Simulation summary

We ran r2SCAN+rVV10 on rock salt ZnO with Ga on 4.17% of the cation sites and compensating vacancies on 2.08% of the cation sites (stress-free, one quasi-random Zn45Ga2O48 cell) and found that its effective coordination of Zn atoms is 5.9, its average first-shell bond length of Zn is 2.123 angstrom, its effective coordination of Ga atoms is 5.9, its average first-shell bond length of Ga is 2.004 angstrom, its effective coordination of O atoms is 5.8 and its average first-shell bond length of O is 2.117 angstrom.
When wurtzite Zn0.67Mg0.33O with S on 8.33% of the anion sites (stress-free, one quasi-random Zn32Mg16O44S4 cell) is calculated with r2SCAN+rVV10, the effective coordination of Zn atoms is 3.8, the average first-shell bond length of Zn is 1.990 angstrom, the effective coordination of Mg atoms is 4.0, the average first-shell bond length of Mg is 1.972 angstrom, the effective coordination of S atoms is 4.0 and the average first-shell bond length of S is 2.270 angstrom.